B-for-Si substitution at plane 3, site 1 (4-fold coordinated by Si) in a-Ti0.50Si0.50-on-Si contact sample 26 | a tunnelling model on HSE06 + SOC | log10 of the specific contact resistance in Ω cm²: -8.76
Ga for Si in plane 1 (site 1, with 1 Ge and 3 Si as neighbours) at a contact of amorphous Ti0.33(Si,Ge)0.67 on Si0.5Ge0.5, sample 3 | a tunnelling model on r2SCAN (VASP, relaxed) | log10 of the specific contact resistance in Ω cm²: -9.20
As-for-Si substitution at plane 2, site 3 (4-fold coordinated by Si) in a-Ti0.33Si0.67-on-Si contact sample 1 | a tunnelling model on r2SCAN (VASP, relaxed) | log10 of the specific contact resistance in Ω cm²: -9.29
Si-site B at the junction of amorphous Ti0.50(Si,Ge)0.50 with Si0.5Ge0.5 (sample no. 13, layer 1, site no. 1, local environment: 2 Ge, 2 Si) | a tunnelling model on HSE06 + SOC | log10 of the specific contact resistance in Ω cm²: -8.90